Rb₄GeS₄ (P4̄3m) | DFT-PBEsol (remark: doubtful) | hole conductivity effective mass (directional harmonic mean): 5.438 m_0
alpha-BIBO, +2.25% (100) biaxial strain, out-of-plane dimension fixed | mBJ (remark: doubtful) | hole conductivity effective mass (directional harmonic mean): 1.642 m_0
hexagonal boron nitride, under biaxial strain of +2.4% in the (0001) plane | LDA (VWN) (remark: doubtful) | hole conductivity effective mass (directional harmonic mean): 0.967 m_0
La4Zr3O12 (R-3), +0.5% biaxial strain in the (0001) plane | SCAN | hole conductivity effective mass (directional harmonic mean): 1.171 m_0
Mg₂Cd₂HgSe₅ (R3m) | PBE+D3(BJ) | hole conductivity effective mass (directional harmonic mean): 0.182 m_0
Zn₅S₃Se₂ (R3m), under uniaxial strain of +1.2% in the [11̄00] direction | DFT (LDA) | hole conductivity effective mass (directional harmonic mean): 0.338 m_0 | elastic strain energy: 0.758 meV atom⁻¹ | σ (uniaxial, tension positive): 1.122 GPa
GeWO₅ (Pm) | DFT-r2SCAN (remark: doubtful) | hole conductivity effective mass (directional harmonic mean): 2.701 m_0
K2CaH2Br2 (P4/mmm) | r2SCAN+D3(BJ) (remark: doubtful) | hole conductivity effective mass (directional harmonic mean): 2.165 m_0
Al₃As₂Sb (I4̄m2), under uniaxial strain of -0.75% in the [001] direction | PBE+D3(BJ) | hole conductivity effective mass (directional harmonic mean): 0.215 m_0
cubic barium metatitanate, uniaxial ε_[001] = +4.5%, ε⊥ = 0 | WC (remark: doubtful) | hole conductivity effective mass (directional harmonic mean): 1.225 m_0
Na2SiO3 (Cmc21), -2.4% biaxial strain in the (010) plane | PBEsol+D3 (remark: doubtful) | hole conductivity effective mass (directional harmonic mean): 3.123 m_0
indium gallium zinc oxide (R3m), under biaxial strain of +1.5% in the (0001) plane | DFT-PBE (remark: doubtful) | hole conductivity effective mass (directional harmonic mean): 1.002 m_0